Simulation summary

1. Ru3 Si3 V1 Zr2 (Amm2, No. 38): PBE longest distance from Ru to its first shell of neighbours 3.040 Å
2. Mg1 O2 Zn1 (R3m, No. 160): PBE static dielectric constant 8
3. Cr1 Rh3 (Pm3̄m, No. 221): PBE volume 14 Å³/atom
4. Ge4 Hf1 N8 Si1 (R3m, No. 160): GLLB-SC hole mass (harmonic mean over directions) 0.965 m_e
5. Ga1 O3 Sc1 (R3c, No. 161), in the InGaO₃ lattice: PET-OMAD-S (machine-learned potential) lowest optical phonon at the zone centre (negative if imaginary) 144.4 cm⁻¹
6. Bi1 Ge1 In1 Te4 (I4̄m2, No. 119): PBEsol volume 31 Å³/atom
7. Sn2PtSe6 (P-3m1), +2.4% uniaxial strain along [11-20]: PW91 calculated band gap 0.0 eV
8. magnesium zirconate (P4mm, No. 99): LDA (remark: doubtful) volume 13 Å³/atom